Crystal & Space group & Theory & Average DOS within approximately ±0.2 eV of the Fermi level [states/eV per atom] \\
\hline
YAg2Ga2 & I4/mmm & DFT (r2SCAN) & 0.475 \\